Simulation summary

With HSE06-D3(BJ)//r2SCAN+rVV10, we obtain for the reaction SiH4(g) → SiH3* + H* (dissociative adsorption; SiH3 goes to the P atom and H to the In atom) at the two atoms of one dimer (bare In and bare P) on clean (2×4)-reconstructed (001) surface of InP with mixed dimers (surface cell area 2.77 nm²) (remark: r2SCAN+rVV10 missed its lab check on barriers) a surface reaction barrier from the adsorbed reactant, E_act of 0.72 eV, a transition state energy with respect to the isolated reactants of 0.46 eV, a ΔE‡_rev of 1.32 eV and an energetic span δE, max(Ej − Ei) with state j after state i of 0.72 eV.

With RPBE//r2SCAN+rVV10, we obtain for the etch step (*Si)3Si• + SF6(g) → (*Si)3SiF + SF5(g) (the dangling bond taking F from SF6) on H-Si(111) surface with each top Si atom singly terminated (1.15 nm² supercell) (remark: r2SCAN+rVV10 missed its lab check on barriers; semilocal DFT tends to lower or remove radicals' barriers) an E(TS) − E(adsorbed reactants) of 0.07 eV, a barrier height relative to the separated reactants of 0.16 eV, a ΔE‡_rev (adsorbed products → TS) of 1.91 eV and a max(E_later − E_earlier) over all pairs of states on the reaction pathway, desorption included of 0.16 eV.